1. BaSc2B2O7 (space group Cmcm): SevenNet-l3i5 (machine-learned potential) formation energy -3.0 eV per atom